Calculated properties

Ca₃IrC₄ in C2/m by DFT (r2SCAN) -> reflectivity for light of wavelength 450 nm 34 %, reflectivity for light of wavelength 550 nm 29 %, reflectivity for light of wavelength 633 nm 32 %, reflectivity for light of wavelength 650 nm 32 %